Simulation summary

We ran r²SCAN on a substitutional Pb impurity at the Mg site (PbMg) in IrMg2Ca [No. 63] (1 in every 16 substituted) and found that its cell parameter a is 4.257 Å, its unit cell dimension b is 10.39 Å, its c-axis length is 8.013 Å, its doped-site bond distance d_avg, averaged over the 12 nearest neighbours is 3.164 Å and its lattice volume change on a per-atom basis is 0.555 %. When La5Rh2Au [Fmmm] is calculated with r²SCAN, the cell parameter a is 11.22 Å, the unit cell dimension b is 11.25 Å and the c-axis length is 14.11 Å. When a substitutional In impurity at the Mg site (InMg) in Rh2Mg [No. 227] (1 in every 8 substituted) is calculated with r²SCAN, the cell parameter a is 7.246 Å, the doped-site bond distance d_avg, averaged over the 16 nearest neighbours is 3.044 Å and the lattice volume change on a per-atom basis is 0.367 %. When Ga2HgSe3Te [No. 1] is calculated with r²SCAN, the cell parameter a is 5.883 Å, the unit cell dimension b is 5.967 Å and the c-axis length is 6.853 Å. We ran r²SCAN on a substitutional In impurity at the Zn site (InZn) (site 1 of 2) in ordered Hg0.25Zn0.75S [No. 31] (1 in every 12 substituted) and found that its cell parameter a is 7.857 Å, its unit cell dimension b is 6.805 Å, its c-axis length is 6.473 Å, its doped-site bond distance d_avg, averaged over the 4 nearest neighbours is 2.490 Å and its lattice volume change on a per-atom basis is 3.029 %. When a substitutional Br impurity at the O site (BrO) in tetragonal nickel rhodite (1 in every 16 substituted) is calculated with GGA-PBEsol, the cell parameter a is 6.048 Å, the c-axis length is 8.468 Å, the doped-site bond distance d_avg, averaged over the 4 nearest neighbours is 2.438 Å and the lattice volume change on a per-atom basis is 3.681 %. When Ge8SSe2Te5 [P1] is calculated with r²SCAN (remark: doubtful: the cells may differ in a second way, such as a distortion that only some of them made, so their differences needn't come from the stated change), the cell parameter a is 4.374 Å, the unit cell dimension b is 7.045 Å and the c-axis length is 14.40 Å. When a substitutional Nb impurity at the Ni site (NbNi) in BaNiO3 (barium nickelate) [No. 186] (1 in every 6 substituted) is calculated with GGA-PBEsol, the cell parameter a is 5.640 Å, the c-axis length is 4.842 Å, the doped-site bond distance d_avg, averaged over the 6 nearest neighbours is 1.992 Å and the lattice volume change on a per-atom basis is 2.946 %. We ran r²SCAN on Al2GaIn3P6 [No. 8] and found that its cell parameter a is 17.56 Å, its unit cell dimension b is 4.014 Å and its c-axis length is 8.035 Å. We ran HSE on a substitutional Sn impurity at the Ge site (SnGe) in KGeH3 (potassium germyl) [No. 11] (1 in every 6 substituted) and found that its cell parameter a is 4.872 Å, its unit cell dimension b is 5.490 Å, its c-axis length is 7.043 Å, its doped-site bond distance d_avg, averaged over the 3 nearest neighbours is 1.803 Å and its lattice volume change on a per-atom basis is 2.255 %. We ran r²SCAN on a substitutional Si impurity at the Ga site (SiGa) in Sn4GaMg3 [No. 47] (1 in every 4 substituted) (remark: doubtful: the k-mesh, or the interpolation on it, may be too coarse) and found that its cell parameter a is 4.168 Å, its unit cell dimension b is 4.760 Å, its c-axis length is 9.349 Å and its doped-site bond distance d_avg, averaged over the 12 nearest neighbours is 3.179 Å. We ran HSE on a substitutional Se impurity at the O site (SeO) (site 2 of 4) in CaTe3O8 [No. 15] (1 in every 16 substituted) (remark: doubtful: two programs disagree under PBEsol) and found that its cell parameter a is 13.65 Å, its unit cell dimension b is 5.928 Å, its c-axis length is 10.24 Å, its average nearest-neighbor distance at the doped site is 2.474 Å and its lattice volume change on a per-atom basis is 12.46 %. We ran r²SCAN on Yb4Os7Ge6 [Im-3m] and found that its cell parameter a is 8.269 Å. In experiments on Yb4Os7Ge6 (Im-3m), a = 8.288 Å (U4Re7Si6 type). We ran r²SCAN on Co substituting for Ni in wolframite-type NiMoO4 [P2/c] (1 in 4) (remark: not the ground state) and found that its cell parameter a is 4.581 Å, its unit cell dimension b is 5.670 Å, its c-axis length is 4.866 Å, its doped-site bond distance d_avg, averaged over the 6 nearest neighbours is 2.052 Å and its lattice volume change on a per-atom basis is 0.426 %. When Mg substituting for Bi in GeBi2Se4 [R-3m] (1 in 8) is calculated with r2SCAN+rVV10, the cell parameter a is 4.061 Å, the c-axis length is 38.76 Å, the doped-site bond distance d_avg, averaged over the 6 nearest neighbours is 2.793 Å and the lattice volume change on a per-atom basis is -2.507 %. We ran r²SCAN on SnHg2SiAs4 [No. 82] and found that its cell parameter a is 6.023 Å, its c-axis length is 11.58 Å, its crystal density is 6.703 g/cm3, its mean nearest-neighbour (NN) spacing is 2.477 Å and its minimum nearest-neighbour distance is 2.375 Å. When a substitutional Br impurity at the B site (BrB) in WB (tungsten monoboride) [No. 15] (1 in every 14 substituted) is calculated with r²SCAN, the cell parameter a is 3.203 Å, the unit cell dimension b is 8.666 Å, the c-axis length is 3.160 Å, the doped-site bond distance d_avg, averaged over the 2 nearest neighbours is 2.398 Å and the lattice volume change on a per-atom basis is 6.016 %. We ran r²SCAN on Ge9C [No. 160] and found that its cell parameter a is 3.884 Å, its c-axis length is 47.56 Å, its crystal density is 5.338 g/cm3, its mean nearest-neighbour (NN) spacing is 2.314 Å and its minimum nearest-neighbour distance is 1.987 Å. When Zn3PdY3Ge2 [No. 189] is calculated with r²SCAN, the cell parameter a is 6.941 Å, the c-axis length is 4.220 Å, the crystal density is 6.738 g/cm3, the mean nearest-neighbour (NN) spacing is 2.749 Å and the minimum nearest-neighbour distance is 2.668 Å. We ran r²SCAN on SrSnO3 (strontium stannate) [No. 20] and found that its cell parameter a is 5.771 Å, its unit cell dimension b is 10.02 Å and its c-axis length is 9.787 Å. When NiIrSrSb2 [No. 129] is calculated with r²SCAN, the cell parameter a is 4.583 Å, the c-axis length is 10.31 Å, the crystal density is 8.921 g/cm3, the mean nearest-neighbour (NN) spacing is 2.766 Å and the minimum nearest-neighbour distance is 2.593 Å. When CuAuCa2 [No. 123] is calculated with r²SCAN, the cell parameter a is 5.032 Å and the c-axis length is 3.597 Å. When a substitutional La impurity at the Ca site (LaCa) in MnCaF6 [No. 149] (1 in every 6 substituted) is calculated with r²SCAN, the cell parameter a is 5.111 Å, the c-axis length is 4.887 Å, the doped-site bond distance d_avg, averaged over the 6 nearest neighbours is 2.342 Å and the lattice volume change on a per-atom basis is 2.333 %. We ran HSE on SnAg2BeS4 [No. 121] and found that its cell parameter a is 5.253 Å, its c-axis length is 12.31 Å, its crystal density is 4.612 g/cm3, its mean nearest-neighbour (NN) spacing is 2.278 Å and its minimum nearest-neighbour distance is 2.135 Å.